DFT results

crystal & space group & system & method & remark & result \\
\hline
monoclinic ZrO2 & P21/c & Hf on Zr's site next to a vacancy of Zr & r2SCAN & Hf_Zr–v_Zr can rearrange into a lower defect; v_Zr can rearrange into a lower defect & E$_{b}$ ((Hf$_{\mathrm{Zr}}$–V$_{\mathrm{Zr}}$)′′′′ formed from Hf$_{\mathrm{Zr}}^{×}$ + V$_{\mathrm{Zr}}$′′′′, > 0 is attractive) 0.08 eV \\
Zr5Te8 & C2/m & (20-1) surface, ending in 4 Te over Zr & r²SCAN+rVV10 & - & work function 4.8 eV \\
4H-CSi & - & H interstitial paired with Si-site Ga & r2SCAN & - & E$_{b}$ ((Ga$_{\mathrm{Si}}$–H$_{\mathrm{i}}$)$^{×}$ formed from Ga$_{\mathrm{Si}}$′ + H$_{\mathrm{i}}^{•}$, > 0 is attractive) 1.21 eV; E$_{b}$ ((Ga$_{\mathrm{Si}}$–H$_{\mathrm{i}}$)′′ formed from Ga$_{\mathrm{Si}}$′ + H$_{\mathrm{i}}$′, > 0 is attractive) -0.43 eV \\
AgAsIn$_{2}$S$_{2}$ & I$\bar{4}$m2, No. 119 & As monovacancy, growth conditions most conducive to defect formation & r²SCAN+rVV10 with HSE06 band edges & further charges may be stable & midgap formation energy 2.13 eV \\
CuIn$_{0.633}$Sc$_{0.367}$O$_{2}$ & R$\bar{3}$m, No. 166 & randomly substituted solid solution & HSE06 & - & calculated band gap including spin-orbit coupling 2.38 eV; lowest direct bandgap E$_{g}$^dir at the computed k-points 4.25 eV; calculated bowing parameter b of the energy gap 0.81 eV \\
Ba$_{5}$O$_{9}$Pt$_{2}$ & P321, No. 150 & H interstitial & HSE06 & further charges may be stable & transition level (+/-) above E$_{v}$ 2.03 eV; transition level (+/-) below E$_{c}$ 1.64 eV \\
BaCoNd$_{2}$O$_{5}$(013) & Immm, No. 71 & outermost layer O, subsurface O and Nd, from the bulk band edges & HSE06 & 4f levels left out & VBM depth below vacuum 4.5 eV \\
ErKO$_{2}$ & R$\bar{3}$m, No. 166 & Er-site Co & r²SCAN with HSE06 band edges & further charges may be stable & emission linewidth at 300 K for electron capture by the 0 charge state 0.68 eV \\
Cd$_{2}$Te$_{3}$Zn & Cc, No. 9 & Te-site N, 4a site, fractional coordinates 0.12, 0.43, 0.36, growth limit where the defect forms most readily & r²SCAN+rVV10 with HSE06 band edges & - & E$_{form}$ at the VBM (q = +1) 3.98 eV; E$_{form}$ at the VBM (q = 0) 3.21 eV; E$_{form}$ at the VBM (q = -1) 3.27 eV \\
BaSr2AlO4F & I4/mcm & Ni on Al's site & DD-RSH-CAM & - & donor level (+/0) above E$_{v}$ 0.87 eV; donor level (+/0) below E$_{c}$ 7.00 eV; acceptor level (0/-) above E$_{v}$ 3.23 eV; acceptor level (0/-) below E$_{c}$ 4.63 eV; double acceptor level (-/2-) above E$_{v}$ 7.20 eV; double acceptor level (-/2-) below E$_{c}$ 0.66 eV \\
SbSiTe3 & R-3, no. 148 & Vac_Sb center & HSE06 & From another starting structure this defect rearranged the whole cell, so a lower form exists, its energies are upper limits, and its levels may be wrong & acceptor level (0/-) above E$_{v}$ 0.01 eV; acceptor level (0/-) below E$_{c}$ 0.91 eV; double acceptor level (-/2-) above E$_{v}$ 0.05 eV; double acceptor level (-/2-) below E$_{c}$ 0.87 eV; triple acceptor level (2-/3-) above E$_{v}$ 0.11 eV; triple acceptor level (2-/3-) below E$_{c}$ 0.81 eV \\
Ag$_{2}$Si$_{2}$Y(101) & I4/mmm, No. 139 & outermost layer a half-occupied layer of Y, subsurface Ag & r2SCAN & - & directionally averaged tensile surface stress 0.2 N/m \\
Ba$_{3}$O$_{9}$SrTa$_{2}$(0001) & P$\bar{3}$m1, No. 164 & outermost layer a half-occupied layer of Sr, subsurface Ba, from the bulk band edges & HSE06 & - & VBM depth below vacuum 3.4 eV \\
Ba$_{2}$Bi$_{2}$O$_{5}$ & P2$_{1}$/c, No. 14 & Bi monovacancy & r²SCAN with HSE06 band edges & - & acceptor level (0/-) above E$_{v}$ 1.08 eV; acceptor level (0/-) below E$_{c}$ 1.85 eV; triple acceptor level (2-/3-) above E$_{v}$ 1.53 eV; triple acceptor level (2-/3-) below E$_{c}$ 1.41 eV \\
orthorhombic AlO$_{3}$Y & - & interstitial O, growth conditions most conducive to defect formation & r²SCAN with HSE06 band edges & further charges may be stable & midgap formation energy 3.86 eV \\
ferroelectric orthorhombic HfO$_{2}$ & - & Hf monovacancy paired with O-site F & HSE06 & F_O–v_Hf(+1) can rearrange into a lower defect; the host may rearrange around F_O–v_Hf(+1); F_O–v_Hf can rearrange into a lower defect; v_Hf(0) can rearrange into a lower defect; the host may rearrange around v_Hf(0); v_Hf can rearrange into a lower defect & E$_{b}$ ((F$_{\mathrm{O}}$–V$_{\mathrm{Hf}}$)$^{•}$ formed from F$_{\mathrm{O}}^{•}$ + V$_{\mathrm{Hf}}^{×}$, > 0 is attractive) 0.59 eV \\
beta-Al$_{2}$O$_{5}$Ti & - & Ti-site Nb & DD-RSH-CAM & further charges may be stable & donor level (+/0) above E$_{v}$ 4.69 eV; donor level (+/0) below E$_{c}$ 1.90 eV \\
BaRh2In5 & Immm & (100) surface, ending in BaRh2In5 over BaRh2In5 & r2SCAN & - & E$_{surf}$ 0.9 J/m^2 \\
AuGaTi$_{6}$(100) & Pm$\bar{3}$, No. 200 & outermost layer Ti, subsurface Ti$_{2}$Au & r2SCAN & - & work function 3.4 eV \\
SbAsTeSe2 & R3m & F on Se's site, site 3a at 0 0 0.39, in the growth that favours it most & r²SCAN+rVV10 with HSE06 band edges & - & midgap formation energy 0.82 eV \\
MgN$_{5}$O$_{2}$P$_{3}$Sr & P2$_{1}$/c, No. 14 & Mg monovacancy, growth conditions most conducive to defect formation & r²SCAN with HSE06 band edges & further charges may be stable & midgap formation energy 1.42 eV \\
Ag$_{2}$O$_{2}$Pd(013) & Immm, No. 71 & outermost layer O, subsurface Ag, from the bulk band edges & r2SCAN & - & VBM depth below vacuum 5.5 eV \\
AsBaSe$_{3}$ & P2$_{1}$/c, No. 14 & As monovacancy & r²SCAN+rVV10 with HSE06 band edges & further charges may be stable & ZPL energy for hole capture by the -1 charge state 1.39 eV; lattice reorganization energy λ (h⁺ capture, initial q = -1) 0.51 eV; average phonon energy for hole capture in charge state -1 15 meV; lower bound on the electron–phonon coupling strength (Huang–Rhys S) for hole capture at defect charge -1 33.2; classical barrier for nonradiative hole capture in charge state -1 0.38 eV; luminescence band maximum for radiative capture of a hole by the defect with charge -1 0.88 eV \\
Fe$_{5}$Th(10$\bar{1}$1) & P6/mmm, No. 191 & outermost layer a half-occupied layer of Fe, subsurface Fe and ThFe$_{2}$ & r2SCAN & - & work function 3.9 eV \\
Sr2MnTiO6 & Fm-3m & (111) surface, ending in half a plane of Mn over SrO3, from the bulk band edges & HSE06 & - & CBM depth below vacuum 2.4 eV \\
ordered Hf$_{0.5}$Zr$_{0.5}$O$_{2}$ & Pc, No. 7 & Hf-site Y paired with Hf-site W, ordered alloy & HSE06 & - & E$_{b}$ (E$_{F}$ = E$_{v}$ + E$_{g}$/2, > 0 is attractive) 0.44 eV; E$_{b}$ (neutral pair from neutral constituents, > 0 is attractive) 3.08 eV \\
CsCl-type GaIr(111) & Pm$\bar{3}$m, No. 221 & outermost layer a half-occupied layer of Ga, subsurface Ir & r2SCAN & - & directionally averaged tensile surface stress 2.0 N/m \\
Cu$_{2}$LiP$_{2}$Y(10$\bar{1}$0) & P$\bar{3}$m1, No. 164 & outermost layer a half-occupied layer of LiY, subsurface CuP & r2SCAN & - & directionally averaged tensile surface stress 0.0 N/m \\
NiSb2F8 & C2/c & (110) surface, ending in 2 F over Sb, from the bulk band edges & r²SCAN+U & - & VBM depth below vacuum 8.7 eV \\
BeCd$_{3}$S$_{4}$ & I$\bar{4}$2m, No. 121 & Be monovacancy & r²SCAN with HSE06 band edges & further charges may be stable & emission linewidth at 300 K for electron capture by the -1 charge state 0.35 eV \\
OZn & - & zinc–oxygen divacancy & HSE06 & - & E$_{b}$ (p-type limit, E$_{F}$ = E$_{v}$, > 0 is attractive) 1.01 eV; E$_{b}$ (E$_{F}$ = E$_{v}$ + E$_{g}$/2, > 0 is attractive) 2.71 eV; E$_{b}$ (n-type limit, E$_{F}$ = E$_{c}$, > 0 is attractive) 0.91 eV; E$_{b}$ (neutral pair from neutral constituents, > 0 is attractive) 4.14 eV \\
Bi$_{2}$Mg$_{2}$Sr & P$\bar{3}$m1, No. 164 & interstitial Mg, growth conditions most conducive to defect formation & r²SCAN+rVV10 with HSE06 band edges & further charges may be stable & E$_{form}$ at the VBM (q = +2) -0.15 eV; E$_{form}$ at the VBM (q = +1) 0.30 eV; E$_{form}$ at the VBM (q = 0) 1.04 eV \\